{"formula": "pyridine adsorbed on a free monolayer of WSe2", "case": "adsorbed as the whole molecule, 0.66 per square nanometre", "xc": "r2SCAN+rVV10", "shortest nonbonded distance from adsorbate C to surface Se [Å]": 3.48}